DFT results

1. Mg(OH)2(0001) on a Ni(111) substrate: r2SCAN+rVV10 (remark: this method missed its lab check) zero-frequency relative permittivity of the film's bulk crystal in the out-of-plane direction 4.10, optical dielectric constant of the film's bulk crystal along the film normal 2.56
2. tetragonal ZrO2(001) on a Ta(100) substrate: r2SCAN+rVV10 (remark: this method missed its lab check) zero-frequency relative permittivity of the film's bulk crystal in the out-of-plane direction 18.1, optical dielectric constant of the film's bulk crystal along the film normal 4.73
3. P4/nmm LaOF(001) on P63/mmc Ti(10-10): r2SCAN+rVV10 (remark: this method missed its lab check) zero-frequency relative permittivity of the film's bulk crystal in the out-of-plane direction 10.7, optical dielectric constant of the film's bulk crystal along the film normal 3.15
4. cubic ZrO2(110) (distorted by relaxation) on a NiAl(110) substrate: r2SCAN+rVV10 (remark: this method missed its lab check) zero-frequency relative permittivity of the film's bulk crystal in the out-of-plane direction 37.8, optical dielectric constant of the film's bulk crystal along the film normal 5.33